Computed values

Calculations on off-center O on the Al site in titanium trialuminide (space group I4/mmm, no. 139) (the 2b Al site, D022 structure) with DFT (r2SCAN) yield a relaxation volume V$_{rel}$ calculated with a supercell of 256 lattice sites of 2.3 Å3, a shortest defect–Al distance of 1.86 angstrom and an off-center displacement of the O defect atom of 1.24 angstrom.
With HSE06 on r²SCAN geometries, we obtain for a Ga atom (bonded to 4 O; 3.69 Å from the defect) at an O vacancy holding one H (charge +1; as H on metal; the missing O was bonded to 1 Ga and 2 Zn; nearest metals Ga at 1.5 Å, Zn at 2.0 Å, Zn at 2.6 Å, Ga at 2.9 Å and Ga at 2.9 Å) in amorphous InGaZnO4 (cooled at 3 K/ps) (remark: such values missed their lab check; a learned potential made the glass; includes a lasting rearrangement of the glass; the sign means little, as η is near 1) a nuclear quadrupole coupling constant C_Q of ⁷¹Ga of -10.2 MHz.
With HSE06+rVV10 on r²SCAN+rVV10 geometries, we obtain for one V atom on free-standing monolayer 1H-MoS2 with O in place of one S of the upper face (remark: not checked against measurements; assumes that the spin changes freely) a crossing barrier from the upper face to the lower face, with the landed adatom as initial state of 2.67 eV and a through-sheet diffusion barrier from below, starting at the landing site of 2.19 eV.
With PBEsol ΔSCF on r²SCAN geometries, we obtain for a Cd substitutional on Si in quartz (silicon dioxide) (space group P3$_{2}$21, no. 154) (charge -2, atom: Si with 4 O at 1.56 to 1.65 Å, 3.2 Å from the defect) (remark: such values missed their lab check; the frozen core may make Si's shifts 10 to 20% too large) a Si 2p core-level shift (CLS) referenced to the ideal bulk crystal of -2.59 eV.
Calculations on gaseous NiF(OH) (name: fluoro(hydroxo)nickel) with ωB97M-V//ωB97X-D3(BJ) yield a Ni(3d) character of the hole left by vertical ionisation of 75 %, a Ni(4s) character of the hole left by vertical ionisation of 15 %, a F(2p) character of the hole left by vertical ionisation of 7 % and an rms radius of the orbital vacated by ionization without geometry relaxation of 1.0 angstrom.
Calculations on a Hf substitutional on Si in beta-silicon nitride (net spin 1 μB at charge -1 and 0 μB at charge -2) with DD-r²SCAN (remark: such values missed their lab check) yield a ΔE$_{rel}$ at q = -1, initial geometry q = -2 of 1.67 eV, a Huang-Rhys parameter for charge state -1, from the relaxed geometry of charge state -2 of 32, an effective vibrational energy ħΩ of the charge -1 state along the -1/-2 configuration coordinate of 48 meV, a ΔE$_{rel}$ at q = -2, initial geometry q = -1 of 1.28 eV, a Huang-Rhys parameter for charge state -2, from the relaxed geometry of charge state -1 of 22 and an effective vibrational energy ħΩ of the charge -2 state along the -1/-2 configuration coordinate of 52 meV.
Calculations on the gas-phase ligand exchange Ir(MeCp)(chd) + AlH3 → IrH(chd) + AlH2(MeCp) (chd: 1,3-cyclohexadiene) with transition-state theory with Eckart tunneling on ωB97M-V//ωB97X-D3(BJ) (remark: not checked against measurements; in ωB97M-V at 300 °C it's limited by the products' separation, so only an upper bound) yield a log₁₀ of the rate coefficient in cm³ molecule⁻¹ s⁻¹ at 100 °C in the high-pressure limit of -29.4, a log₁₀ of the rate coefficient in cm³ molecule⁻¹ s⁻¹ at 200 °C in the high-pressure limit of -24.6, a log₁₀ of the rate coefficient in cm³ molecule⁻¹ s⁻¹ at 300 °C in the high-pressure limit of -21.4 and a log₁₀ of the rate coefficient in cm³ molecule⁻¹ s⁻¹ at 400 °C in the high-pressure limit of -19.1.
Calculations on the Al$_{3}$Ni$_{2}$ (10-12) surface (space group P-3m1, no. 164) (outer planes as cut: AlNi/Al/AlNi/AlNi at depths of 0.0/0.7/1.5/2.0 Å, axes: 4.0 × 4.0 × 4.9 Å) with rev-vdW-DF2 (remark: not checked against measurements) yield an electron work function of 3.8 eV.